Calculated properties

PBEsol on r2SCAN geometries predicts that vanadium diffusing by the vacancy mechanism in TiB2 (No. 191) (substitutional on the Ti site, paired with V_Ti) (remark: not checked against measurements; activation energies built on it missed their lab check) has an activation energy for migration within the (001) plane of 6.38 eV, an upper bound on the migration barrier for three-dimensional diffusion of 8.89 eV and a highest saddle-point energy for solute jumps, relative to the most stable solute–vacancy pair of 6.38 eV.

LAK on r2SCAN geometries predicts that an O atom (bonded to 1 In and 2 Ga; 2.94 Å from the defect) at an O vacancy holding one H (charge +1; as H on metal; the missing O was bonded to 1 In and 2 Ga; nearest metals Ga at 1.6 Å, In at 2.1 Å, Ga at 2.1 Å, In at 3.5 Å and Ga at 3.7 Å) in amorphous oxide of In and Ga in the atomic ratio 1:1 (remark: such values missed their lab check; a learned potential made the glass) has a ¹⁷O quadrupolar coupling constant C_Q of 4.08 MHz.

DFT-PBEsol gives a free-standing (11-20) nanofilm (thickness 1.84 nm) of Co (No. 194) (15-layer slab at 300 K, current in the [0001] direction, from site projections within atomic spheres) (remark: a lower magnetic state may have been missed) a relative contribution of atomic layer 13 from the top to the ballistic conductance of 6.8 %, a relative contribution of atomic layer 14 from the top to the ballistic conductance of 5.9 % and a relative contribution of atomic layer 15 from the top to the ballistic conductance of 5.8 %.

r2SCAN+rVV10//rev-vdW-DF2 predicts that the reaction Al(EtCp)Cl2* → AlCl2* + (EtCp)* on Al-terminated Ni2Al3(10-11) (remark: the same calculation in rev-vdW-DF2 missed its lab check) has an E_TS − E_IS, with the adsorbed reactant as initial state of 0.46 eV and an E_TS relative to the gas-phase reactant of -2.02 eV.

DFT-HSE06 gives Zn on Si's site next to interstitial Co in diamond cubic Si (Fd-3m) (charge -1, spin 1, about C3v symmetry, nucleus: Si with 4 Si at 2.35 to 2.36 Å, 4.53 Å from the atom with the most spin, mean of 3 alike) (remark: the isotropic part lacks core polarization) an A_iso(²⁹Si) of -4.10 MHz and an anisotropic ²⁹Si hyperfine constant b (A∥ = a + 2b) of -0.41 MHz.

PBEsol ΔSCF on r2SCAN+rVV10 geometries predicts that an F atom (bonded to W, and to Ta of the surface; F-W 2.10 Å, F-surface Ta 2.13 Å; one of 4 alike) of intact adsorbed WF6 on clean cubic TaN(100) in a distorted geometry (adsorbate coverage of 0.65 per nm²) (remark: not checked against measurements; the thin slab distorts; the surface is metastable, as it has a lower form; a lower magnetic state wasn't used; the slab is probably too thin, so it may be 0.4 eV off; a bond of the surface opens) has a F 1s binding energy shift relative to F bonded to W in gas-phase WF6 (work function of the adsorbate-free surface added) of -4.53 eV.

DFT-r2SCAN predicts that a Zn atom (bonded to 4 O; 3.83 Å from the defect) at interstitial H (charge -1; as H on metal; nearest metals Zn at 1.7 Å, Ga at 1.7 Å, Ga at 2.8 Å, Ga at 3.0 Å and Ga at 3.4 Å) in amorphous oxide of Ga and Zn in the atomic ratio 2:1 (remark: not checked against measurements; a learned potential made the glass; usually not the lowest form at this charge; without the cell's charged background, about 0.2 eV higher per unit of positive charge; with the core hole its sign may differ) has an initial-state zinc 1s core-electron binding energy minus its mean value in the film without defects of 0.14 eV and a change in the atom's initial-state Zn 1s binding energy on introducing the defect of 0.06 eV.

DD-PBE0 on HSE06 geometries predicts that Pt on Ga's site in beta-Ga2O3 (C2/m) (charge 0, spin 1/2, on the Ga site with 6 O at a mean 2.00 Å, about C1 symmetry, nucleus: Pt with 6 O at 2.01 to 2.29 Å, part of the defect and with the most spin) (remark: transition-metal guests' couplings missed their lab check; much of the isotropic part may be the PAW potential's error; the orbital term is left out, and may be large) has an isotropic ¹⁹⁵Pt hyperfine coupling constant A_iso of 39.0 MHz.